Computed values

* unsupported (001) nanosheet comprising 6 cationic layers of orthorhombic Pca21-Hf₀.₅Zr₀.₅O₂, alternating hafnium and zirconium planes, polar c axis, 1 HF taken up for every 26 Å² of each face, faces designated by the polarization as cut: LDA on r2SCAN+rVV10 geometries (remark: not checked against measurements; the film left that phase as it relaxed, and what it became depends on the search; sensitive to the arrangement of H) vacuum level (VL) offset of the +P face with respect to the −P face 0.00 eV
* amorphous phase of In-Ga-Zn-O with 1:1:2 cation stoichiometry, O atom (bonded to 1 In, 1 Ga and 1 Zn; 3.82 Å from the defect) at interstitial H (charge +1; as a hydroxyl; nearest metals In at 2.5 Å, Zn at 2.5 Å, In at 2.7 Å, In at 2.7 Å and Zn at 2.7 Å): HSE06 on r2SCAN geometries (remark: such values missed their lab check; a learned potential made the glass) electric quadrupole coupling constant C_Q of the O-17 nucleus 5.56 MHz
* 4H-SiC, vacancy-vacancy pair (Va_C–Va_Si), 4H polytype, charge -3, spin 1/2, on the hexagonal site of C and the quasi-cubic site of Si, about Cs symmetry, nucleus: C with 4 Si at 1.87 to 1.91 Å, 1.87 Å from the atom with the most spin: HSE06 hybrid DFT isotropic HFCC for ¹³C 9.69 MHz, ¹³C anisotropic hyperfine parameter b (A∥ = a + 2b) 3.29 MHz, net spin within the atom's Voronoi cell 0.033 electrons, net s-electron spin within the atom's projector augmented-wave sphere 0.002 electrons, local p-channel spin population (PAW-sphere projection) 0.012 electrons
* MoSi₂ (I4/mmm, No. 139), suspended 0.63 nm diameter [001]-oriented nanowire, 18-atom Mo₆Si₁₂ repeat unit: r2SCAN meta-GGA (remark: this method missed its lab check on elements' work functions) workfunction ϕ 4.46 eV